{"formula": "α-cristobalite SiO2(101) with 4.9 single silanols per nm²", "case": "reaction O-H* + Si(NMe2)4 → O-Si(NMe2)3* + HNMe2 (first ligand exchange), 1.63 nm² cell", "xc": "r2SCAN+rVV10", "ZPE correction to the activation energy relative to the adsorbed state [eV]": 0.03, "zero-point correction to ETS − E(separated reactants) [eV]": 0.06, "ΔZPE_ads (pre-reaction state) [eV]": 0.03, "vibrational zero-point energy of the separated products relative to the separated reactants [eV]": -0.01}